We ran ωB97X-D3(BJ) on the gas-phase insertion TaCl5 + SiH2 → Ta(SiH2Cl)Cl4 (remark: the bond is only partly broken in the product) and found that its product Ta-Cl distance for the bond that was broken is 2.75 Å, its Mayer bond order (MBO) of the cleaved Ta–Cl bond in the product is 0.35, its length of the newly formed Ta–Si bond in the product is 2.56 Å, its MBO of the newly formed Ta–Si bond in the product is 0.88, its length of the newly formed Si–Cl bond in the product is 2.12 Å and its MBO of the newly formed Si–Cl bond in the product is 0.93.
When the reactant complex of the gas-phase insertion Ta(CH3)3Cl2 + SiH2 → Ta(SiH2Cl)(CH3)3Cl (singlet) is calculated with ωB97X-D3(BJ), the Ta–Cl separation for the bond that undergoes scission in the reaction is 2.55 Å, the MBO(Ta–Cl) for the bond broken during the reaction is 0.55, the distance between the Ta and Si atoms that become bonded in the reaction is 3.18 Å, the Ta-Si MBO (bond formed on reaction) is 0.23, the distance between the Si and Cl atoms that become bonded in the reaction is 2.27 Å and the Si-Cl MBO (bond formed on reaction) is 0.70.
We ran ωB97X-D3(BJ) on an intermediate of the gas-phase ligand exchange TaCl5 + Al(N(CH3)2)3 → Ta(N(CH3)2)Cl4 + Al(N(CH3)2)2Cl (singlet, with both the reactant and the product bonds) and found that its Ta–Cl separation for the bond that undergoes scission in the reaction is 2.53 Å, its MBO(Ta–Cl) for the bond broken during the reaction is 0.62, its Al–N separation for the bond that undergoes scission in the reaction is 1.98 Å, its MBO(Al–N) for the bond broken during the reaction is 0.58, its distance between the Ta and N atoms that become bonded in the reaction is 2.21 Å and its Ta-N MBO (bond formed on reaction) is 0.67.
We ran ωB97X-D3(BJ) on gas-phase ligand exchange between TaI$_{5}$ and Al(CH$_{3}$)$_{2}$Cl to form TaClI$_{4}$ and Al(CH$_{3}$)$_{2}$I and found that its Ta-Cl bond length in the first product (bond formed by the reaction) is 2.31 Å, its Mayer bond order of the new Ta-Cl bond in the first product is 1.17, its Hirshfeld partial charge on the Ta atom of the first product is 0.38 e, its distance between the newly bonded Al and I atoms in the second product is 2.47 Å, its Mayer bond order of the second product's new aluminum–iodine bond is 1.13 and its net charge on Al in the second product from Hirshfeld population analysis is 0.53 e.
When gaseous TaCl2I⁺ (doublet, cation of: dichloroiodotantalum) is calculated with ωB97X-D3(BJ), the central atom–ligand distance d(Ta–Cl) is 2.207 Å, the d(Ta–I) is 2.519 Å, the Cl–Ta–Cl angle is 122 ° and the angle Cl-Ta-I is 119 °.
When gaseous TaCl(OEt)⁺ (triplet, cation of: chloro(ethoxo)tantalum) is calculated with ωB97X-D3(BJ) (remark: a ground state's spin is unsure), the d(Ta–Cl) is 2.230 Å, the d(Ta–O) is 1.787 Å and the angle Cl-Ta-O is 123 °.
When gaseous TaCl(NH2)⁻ (triplet, anion of: amidochlorotantalum) is calculated with ωB97X-D3(BJ) (remark: a ground state's spin is unsure), the d(Ta–Cl) is 2.388 Å, the d(Ta–N) is 2.014 Å and the angle Cl-Ta-N is 169 °.
When gaseous TaCl3⁻ (quartet, anion of: tantalum trichloride) is calculated with ωB97X-D3(BJ) (remark: a ground state's spin is unsure), the central atom–ligand distance d(Ta–Cl) is 2.388 Å and the Cl–Ta–Cl angle is 120 °.
When TaCl$_{5}$ + CH$_{3}$OH → Ta(CH$_{3}$O)Cl$_{4}$ + HCl (gas-phase protonolysis) is calculated with ωB97X-D3(BJ), the Ta–Cl interatomic distance for the bond that reacts in the first reactant is 2.27 Å, the Mayer bond order in reactant 1 of the Ta–Cl bond involved in the reaction is 1.22, the net charge on the Ta atom in reactant 1 by Hirshfeld partitioning is 0.61 e, the reacting H-O bond distance in reactant 2 is 0.96 Å and the Mayer bond order of the reacting H-O bond in the second reactant is 0.98.
When the activated complex in the gas-phase protolytic reaction between TaCl$_{5}$ and N$_{2}$H$_{4}$ that yields Ta(NH$_{2}$NH)Cl$_{4}$ and HCl (step 2 of 2 on the singlet surface) is calculated with ωB97X-D3(BJ), the Ta–Cl separation for the bond that undergoes scission in the reaction is 4.31 Å, the MBO(Ta–Cl) for the bond broken during the reaction is 0.04, the H–N separation for the bond that undergoes scission in the reaction is 1.18 Å, the MBO(H–N) for the bond broken during the reaction is 0.57, the distance between the Ta and N atoms that become bonded in the reaction is 2.13 Å and the Ta-N MBO (bond formed on reaction) is 1.23.
When TaI$_{5}$ + HCl → TaClI$_{4}$ + HI (gas-phase protonolysis) is calculated with ωB97X-D3(BJ), the Ta-Cl bond length in the first product (bond formed by the reaction) is 2.31 Å, the Mayer bond order of the new Ta-Cl bond in the first product is 1.17, the Hirshfeld partial charge on the Ta atom of the first product is 0.38 e, the distance between the newly bonded H and I atoms in the second product is 1.61 Å and the Mayer bond order of the second product's new hydrogen–iodine bond is 0.99.
When gaseous TaCl2(OEt)⁺ (doublet, cation of: dichloro(ethoxo)tantalum) is calculated with ωB97X-D3(BJ), the central atom–ligand distance d(Ta–Cl) is 2.228 Å, the d(Ta–O) is 1.785 Å, the Cl–Ta–Cl angle is 124 ° and the angle Cl-Ta-O is 118 °.
We ran ωB97X-D3(BJ) on the gas-phase ligand exchange Ta(CH3)3Cl2 + Si2H6 → TaH(CH3)3Cl + SiH3SiH2Cl and found that its Ta–Cl interatomic distance for the bond that reacts in the first reactant is 2.33 Å, its Mayer bond order in reactant 1 of the Ta–Cl bond involved in the reaction is 1.11, its net charge on the Ta atom in reactant 1 by Hirshfeld partitioning is 0.68 e, its reacting Si-H bond distance in reactant 2 is 1.49 Å, its Mayer bond order of the reacting Si-H bond in the second reactant is 0.95 and its second reactant's Hirshfeld charge on the reaction-site silicon atom is 0.2 e.
When gaseous TaCl⁻ (quartet, anion of: tantalum monochloride) is calculated with ωB97X-D3(BJ), the d(Ta–Cl) is 2.431 Å.